Crystal	Case	Method	Remark	Ir-C distance in the transition state (breaking bond) [Å]	Magnitude of the transition state's imaginary frequency (rigid slab) [cm-1]	Net Bader charge on the adsorbate in the transition state [e]	Zero-point correction to the forward barrier [eV]
reaction Ir(MeCp)(cod)* → Ir(MeCp)* + cod* on Ir(111) precovered with 7.4 O per nm²	1.61 nm² cell, cod: 1,5-cyclooctadiene	rev-vdW-DF2	DFT didn't follow the whole path	2.14	142	0.69	-0.09